r2SCAN meta-GGA run on V2PdPt9 [P4/mmm] finished: logarithmic volume derivative of the magnetic moment = 1.95, bulk modulus B = 251 GPa